Calculated properties

Within TASK, a near-interface V_N plus Cl for SiO2 on Si3N4 (1.1 Å into the amorphous SiO2 from interface 1) (remark: one site in one model; shallow levels aren't counted) is found to have a stable charge with the Fermi level at the CBM of amorphous Si3N4 of 0.00 e.